formula; case; theory; highest filled level relative to the vacuum (on the atom's side) [eV]; lowest empty level relative to the vacuum (on the atom's side) [eV]
isolated K atom on suspended single-layer h-BN with a V_B defect whose 3 nearest-neighbour atoms are replaced by O; adsorption site, 71-atom periodic sheet; HSE06+rVV10 on r²SCAN+rVV10 geometries; -2.47; -1.84